Simulation summary

HSE06 predicts that Cs2AmTe3O12 (R-3m) has a calculated energy band gap of 3.22 eV.
HSE06 predicts that Ag2Cu2F7 (C2/m) has a calculated energy band gap of 0.15 eV.
HSE06 gives KCePuS4 (Imma) a calculated energy band gap of 0.84 eV.
HSE06 predicts that AgSbF6 (P-31c) has a calculated energy band gap of 3.80 eV.
r2SCAN gives Ni3IrGe2 (Pmc21) a calculated energy band gap of 0.00 eV.
HSE06 gives Ca2ScAlS5 (Cmc21) a calculated energy band gap of 2.87 eV.
r2SCAN predicts that CaRh2PdC (P4/mmm) has a calculated energy band gap of 0.00 eV.
HSE06 gives PuO2(SeO3) (P21/m) a calculated energy band gap of 3.01 eV.
HSE06 gives RbInCrBr6 (P312) a calculated energy band gap of 0.92 eV.
r2SCAN predicts that Cr23C6-type Ni20Al3B6 has a calculated energy band gap of 0.00 eV.
HSE06 gives K2CrHf2S6 (C2/m) a calculated energy band gap of 1.49 eV.
GW (G₀W₀@r²SCAN) predicts that HfVO4 (P2/c) has a calculated energy band gap of 1.84 eV.
HSE06 predicts that C6H5F3N2OS (Pnma) has a calculated energy band gap of 3.80 eV.
HSE06 gives RbNbH2Cl8 (P-1) a calculated energy band gap of 3.41 eV.
r2SCAN gives Sc5Au2 (Ibam) a calculated energy band gap of 0.00 eV.
HSE06 predicts that Ca3CrN4 (Pbca) has a calculated energy band gap of 2.65 eV.
HSE06 gives La2CuPuS5 (Cmc21) a calculated energy band gap of 0.31 eV.
HSE06 gives SrPb2OsO6 (P21/c) a calculated energy band gap of 0.38 eV.
HSE06 gives Ag6Si2O7 (C2/m) a calculated energy band gap of 1.46 eV.
HSE06 predicts that LuYN2 (R-3m) has a calculated energy band gap of 0.97 eV.
HSE06 predicts that Ba2V2F11 (P32) has a calculated energy band gap of 1.91 eV.
r2SCAN gives UHO (F-43m) a calculated energy band gap of 0.00 eV.
HSE06 gives ErCrB4 (Pbam) (remark: 4f levels left out) a calculated energy band gap of 0.00 eV.
r2SCAN gives Co2RuZnC (P4/mmm) a calculated energy band gap of 0.00 eV.
HSE06 predicts that CsRuH2F8 (C2/m) has a calculated energy band gap of 3.77 eV.
HSE06 gives BaLu2O4 (Fd-3m) a calculated energy band gap of 4.44 eV.
HSE06 predicts that NaCa3OsO6 (R-3c) has a calculated energy band gap of 2.72 eV.
r2SCAN gives Na3ScAs2Se6 (C2/m) a calculated energy band gap of 1.76 eV.
r2SCAN gives Ba2Pt2In (Immm) a calculated energy band gap of 0.00 eV.
r²SCAN+rVV10 gives Cs3Sn4Br12 (Im-3m) a calculated energy band gap of 0.00 eV.
HSE06 predicts that Li2BiMnS4 (P2/m) has a calculated energy band gap of 0.00 eV.
HSE06 predicts that Ba2Au2Sb (C2/m) has a calculated energy band gap of 0.00 eV.